Computed values

formula & symmetry & system & method & remark & result & lab value \\
\hline
trigonal MgZn2O3 & P3m1 & lattice parameters set to CdZn2O3 values & DFT (PBE) & - & directional harmonic mean hole mass ⟨1/mh*⟩⁻¹ 0.755 m_0 & - \\
monoclinic HfO2 & P21/c & uniaxial ε_[010] = +2.4%, ε⊥ = 0 & r2SCAN meta-GGA & - & directional harmonic mean hole mass ⟨1/mh*⟩⁻¹ 2.645 m_0 & - \\
monoclinic Sc2Ga2SiO8 & C2/m & - & DFT (PBEsol) & doubtful & directional harmonic mean hole mass ⟨1/mh*⟩⁻¹ 3.687 m_0 & - \\
Al5PAs4 & Cm & on the lattice of Ga5PAs4 & DFT (PBEsol) & - & directional harmonic mean hole mass ⟨1/mh*⟩⁻¹ 0.261 m_0 & - \\
2H-SiC & P63mc & - & PBE+D3 & - & directional harmonic mean hole mass ⟨1/mh*⟩⁻¹ 0.726 m_0 & SiC (4H, P63mc): hole mass = 1 m_e (300 K) \\
trigonal ScInGaN3 & P3m1 & - & MS2 & doubtful & directional harmonic mean hole mass ⟨1/mh*⟩⁻¹ 0.664 m_0 & - \\
trigonal Ga2AlP2As & P3m1 & - & LAK & - & directional harmonic mean hole mass ⟨1/mh*⟩⁻¹ 0.245 m_0 & - \\
orthorhombic Mg2HgZnO4 & Amm2 & - & DFT (PBE) & doubtful & directional harmonic mean hole mass ⟨1/mh*⟩⁻¹ 0.919 m_0 & - \\
rhombohedral Ga2Al2AsSb3 & R3m & uniaxial [0001] strain of -2.25% & r2SCAN meta-GGA & - & directional harmonic mean hole mass ⟨1/mh*⟩⁻¹ 0.141 m_0 & - \\
trigonal HfSnS4 & P-3m1 & - & r2SCAN meta-GGA & - & directional harmonic mean hole mass ⟨1/mh*⟩⁻¹ 0.912 m_0 & - \\
orthorhombic SnWO5 & Pmc21 & uniaxial [001] strain of -2% & r2SCAN meta-GGA & doubtful: two programs disagree under PBEsol & directional harmonic mean hole mass ⟨1/mh*⟩⁻¹ 4.367 m_0 & - \\
monoclinic KSbSe2 & P2/c & uniaxial [001] strain of +4.5% & DFT (PBE) & doubtful & directional harmonic mean hole mass ⟨1/mh*⟩⁻¹ 1.596 m_0 & - \\
monoclinic ScLuTa2O8 & P2 & - & DFT (PBEsol) & - & directional harmonic mean hole mass ⟨1/mh*⟩⁻¹ 2.304 m_0 & - \\
ordered PtSe0.25S1.75 & - & two-dimensional structure, biaxially strained in plane by +1% & DFT (PBE) & - & directional harmonic mean hole mass ⟨1/mh*⟩⁻¹ 0.842 m_0; ΔE vs. the undeformed cell 2.116 meV/atom; avg. in-plane σ2D (tension > 0) 1.029 N/m & - \\
rutile GeO2 & P42/mnm & - & DFT (PBE) & - & directional harmonic mean hole mass ⟨1/mh*⟩⁻¹ 1.244 m_0 & - \\
rhombohedral ordered CdS0.8Se0.2 & R3m & -0.8% (10-10) biaxial strain & DFT (PBEsol) & doubtful: the differences between the cells may be largely numerical noise or rounding & directional harmonic mean hole mass ⟨1/mh*⟩⁻¹ 0.292 m_0 & - \\
trigonal Mo4S3Se4Te & P3m1 & - & GFN1-xTB (tight binding) & doubtful: it relaxed to a cell whose proportions differ from the given one's by over 8% & directional harmonic mean hole mass ⟨1/mh*⟩⁻¹ 1.191 m_0; G_VRH 25.59 GPa; aggregate Young's modulus Y (VRH) 65.85 GPa; elastic stiffness c11 136.9 GPa; elastic stiffness c12 25.26 GPa & - \\
tetragonal Pb2HfTiO6 & P4mm & -2% (001) biaxial strain & DFT (PBEsol) & - & directional harmonic mean hole mass ⟨1/mh*⟩⁻¹ 0.485 m_0; ΔE vs. the undeformed cell 7.489 meV/atom; average in-plane normal stress (+ tensile, − compressive) -4.123 GPa & - \\
MgCd3Zn3O7 & Cm & +1.6% uniaxial strain along [001], other dimensions held & revPBE+D3 & doubtful & directional harmonic mean hole mass ⟨1/mh*⟩⁻¹ 0.377 m_0 & - \\
Pb2SnI6 & P3m1 & +3% biaxial strain in the (0001) plane & MS2 & - & directional harmonic mean hole mass ⟨1/mh*⟩⁻¹ 1.880 m_0 & - \\
monoclinic ordered Si2.5Ge0.5N4 & Cc & +2% (001) biaxial strain & DFT-LDA & - & directional harmonic mean hole mass ⟨1/mh*⟩⁻¹ 1.299 m_0 & - \\
Al4As3Sb & R3m & +1.2% biaxial strain in the (10-10) plane & DFT (PBE) & - & directional harmonic mean hole mass ⟨1/mh*⟩⁻¹ 0.250 m_0 & - \\
rhombohedral ordered Ge0.75Si0.25O2 & R-3 & -1.2% (0001) biaxial strain & DFT (PBEsol) & - & directional harmonic mean hole mass ⟨1/mh*⟩⁻¹ 0.964 m_0; ΔE vs. the undeformed cell 5.041 meV/atom; average in-plane normal stress (+ tensile, − compressive) -7.862 GPa & - \\
ScAlO3 & R-3c & at 20 GPa & AM05 & doubtful: the differences between the cells may be largely numerical noise or rounding & directional harmonic mean hole mass ⟨1/mh*⟩⁻¹ 0.916 m_0 & - \\
Ga2PAs & Pmn21 & - & DFT (PBEsol) & - & directional harmonic mean hole mass ⟨1/mh*⟩⁻¹ 0.153 m_0; G_VRH 48.09 GPa; aggregate Young's modulus Y (VRH) 119.4 GPa; νH 0.241; HV (empirical estimate) 7.262 GPa & - \\
triclinic Ti2SiGeN4O2 & P1 & +1% equibiaxial strain in (001), other strain components zero & DFT (PBEsol) & doubtful & directional harmonic mean hole mass ⟨1/mh*⟩⁻¹ 1.718 m_0 & - \\
elpasolite (K2NaAlF6) & - & +1.5% equibiaxial strain in (111), other strain components zero & PBE+D3 & doubtful & directional harmonic mean hole mass ⟨1/mh*⟩⁻¹ 4.165 m_0 & - \\
hexagonal NaNbS2 & P63/mmc & +3% (10-10) biaxial strain & DFT (PBEsol) & - & directional harmonic mean hole mass ⟨1/mh*⟩⁻¹ 0.660 m_0; ΔE vs. the undeformed cell 15.66 meV/atom; average in-plane normal stress (+ tensile, − compressive) 4.486 GPa & - \\
orthorhombic ordered Ti0.75Zr0.25O2 & Pmm2 & lattice parameters set to Hf3ZrO8 values & DFT (PBE) & doubtful & directional harmonic mean hole mass ⟨1/mh*⟩⁻¹ 1.565 m_0 & - \\
rhombohedral PbCdSSe & R3m & -1.5% (0001) biaxial strain & vdW-DF-C09 & - & directional harmonic mean hole mass ⟨1/mh*⟩⁻¹ 0.464 m_0; ΔE vs. the undeformed cell 3.499 meV/atom; average in-plane normal stress (+ tensile, − compressive) -1.614 GPa & - \\
rhombohedral MgGeO3 & R32 & - & DFT (PBE) & doubtful & directional harmonic mean hole mass ⟨1/mh*⟩⁻¹ 2.506 m_0 & - \\
rhombohedral MgZnSn2O6 & R3 & - & DFT (PBEsol) & - & directional harmonic mean hole mass ⟨1/mh*⟩⁻¹ 2.020 m_0 & - \\